Compound; Symmetry; System; Functional; Result
Sr4As2O; I4/mmm, No. 139; -; hybrid DFT (HSE06); atomic volume 27.4 A^3/atom
UMn; Fd-3m; (311) surface; DFT (PBEsol); surface energy per unit area 2.41 J/m2
Al3MnHf2; R-3m, No. 166; -; DFT (r2SCAN); atomic volume 16.9 A^3/atom
Au8LiK3; R3m, No. 160; -; DFT (r2SCAN); heat of formation -0.32 eV/atom